Calculated properties

Q: What does r²SCAN+rVV10 give for Ge1 S2 Se2 Sr2 (space group Ama2)?
A: The ρ is 4.17 g cm⁻³, the E_hull (compound itself excluded from the hull) is -20 meV atom⁻¹ and the cohesive energy Ec is 4.38 eV/atom.

Q: What does r2SCAN give for B3 In1 O6 (space group C2)?
A: The ρ is 3.37 g cm⁻³, the E_hull (compound itself excluded from the hull) is 43 meV atom⁻¹ and the cohesive energy Ec is 6.17 eV/atom.

Task: estimate the r2SCAN result for Lu1 N2 Ta1 (space group P6_3/mmc).
Answer: ρ 13.80 g cm⁻³, E_hull (compound itself excluded from the hull) -13 meV atom⁻¹, cohesive energy Ec 7.19 eV/atom and electronic density of states at the Fermi level N(EF) 0.01 per eV per atom

Q: What does r2SCAN give for La1 Mg4 Zn2 (space group P4_2/mnm)?
A: The ρ is 3.87 g cm⁻³, the E_hull (compound itself excluded from the hull) is 18 meV atom⁻¹, the cohesive energy Ec is 2.15 eV/atom and the electronic density of states at the Fermi level N(EF) is 0.46 per eV per atom.

Q: What does OFR2 give for V3Fe4Ga (space group R-3m)?
A: The ρ is 8.07 g cm⁻³ and the electronic density of states at the Fermi level N(EF) is 0.92 per eV per atom.

Q: What does r2SCAN give for Mo1 N4 Ti4 (space group I4/m)?
A: The ρ is 6.10 g cm⁻³, the E_hull (compound itself excluded from the hull) is 98 meV atom⁻¹, the cohesive energy Ec is 6.46 eV/atom and the electronic density of states at the Fermi level N(EF) is 0.29 per eV per atom.

Task: estimate the r2SCAN result for Al4 Ir2 Mn1 (space group R-3m).
Answer: ρ 8.71 g cm⁻³, E_hull (compound itself excluded from the hull) -63 meV atom⁻¹, cohesive energy Ec 5.40 eV/atom and electronic density of states at the Fermi level N(EF) 0.26 per eV per atom

Task: estimate the r2SCAN result for In1 Nd1 O4 Sr1 (space group I4mm).
Answer: ρ 6.50 g cm⁻³ and E_hull (compound itself excluded from the hull) 126 meV atom⁻¹